{"compound": "SnBi2NiO6", "space_group": "Cm", "method": "PBE", "remark": "not the ground state", "average distance from the Ni site to its 3 nearest neighbors [Å]": 1.997}